Calculations on the reaction Ga(CH3)2* + F* + Al(CH3)3(g) → Ga(CH3)3* + AlF(CH3)2(g) at a top Ga atom (originally bonded to 3 F and 2 O) on fluorinated β-phase Ga2O3(010) with 11.6 F per square nanometre (cell area 1.37 nm²) with HSE06-D3(BJ)//r2SCAN+rVV10 (remark: not checked against measurements; a state may be metastable; the surface is metastable, as it has a lower form) yield a reaction energy of the ligand's uptake of -0.18 eV. With optB88-vdW//r2SCAN+rVV10, we obtain for an inhibitor layer of butanethiol (bound by BuSH → C4H9S* + ½ H2) on bare Cu(111) slab (supercell area of 1.48 nm²) (remark: r2SCAN+rVV10 missed its lab check on layers' densities and losses) a reaction energy per added molecule (from 0 to 0.7 per nm²) of -1.23 eV, a reaction energy per added molecule (from 0.7 to 1.3 per nm²) of -1.37 eV, a reaction energy per added molecule (from 1.3 to 2 per nm²) of -1.50 eV, a reaction energy per added molecule (from 2 to 2.7 per nm²) of -1.45 eV, a reaction energy per added molecule (from 2.7 to 3.4 per nm²) of -1.45 eV and a reaction energy per added molecule (from 3.4 to 4 per nm²) of -1.62 eV.